formula, space group, theory, superconducting critical temperature Tc at μ* = 0.10 [K], superconducting critical temperature Tc at μ* = 0.16 [K]
LaAuAl3, I4mm, DFT (r2SCAN), 0.00, 0.00
SrCoB, P4/nmm, DFT (r2SCAN), 0.00, 0.00
YNiBC, P4/nmm, DFT (r2SCAN), 0.00, 0.00
CaCu4Al, Cmmm, DFT (r2SCAN), 0.25, 0.00
Ba2Mg16Al, R3m, DFT (r2SCAN), 0.00, 0.00
MgB, R-3m, DFT (r2SCAN), 2.3, 0.29
B2 ScIr, Pm-3m, DFT (r2SCAN), 0.00, 0.00
Heusler Ni2TaAl, -, DFT (r2SCAN), 5.2, 3.2
HfVSi, P4/nmm, DFT (r2SCAN), 0.00, 0.00
NbB2, I41/amd, DFT (r2SCAN), 13, 6.5
ThRh2B2C, I4/mmm, DFT (r2SCAN), 0.00, 0.00
ZrAgSn2, P4/nmm, DFT (r2SCAN), 1.0, 0.21
1H-CaAlSi, -, DFT (r2SCAN), 6.4, 4.0
Y2AsS, R-3m, DFT (r2SCAN), 0.14, 0.00
delta-YH2, Fm-3m, DFT (r2SCAN), 0.15, 0.00
Nb3N2, R-3c, DFT (r2SCAN), 11, 5.6
BaPtSi, P213, PBEsol + SOC, 0.00, 0.00
ZrPtGa, P-62c, PBEsol + SOC, 0.29, 0.00
C15 HfMo2, -, PBEsol + SOC, 0.00, 0.00
SrMg2Au, Cmcm, DFT (r2SCAN), 0.00, 0.00
Ni2B, I4/mcm, DFT (r2SCAN), 0.00, 0.00
YCu4Al, Cmmm, DFT (r2SCAN), 0.21, 0.00
anti-CdI2-type Ta2C, -, PBEsol + SOC, 0.00, 0.00
Sc2Ga2Te, R-3m, PBEsol + SOC, 0.00, 0.00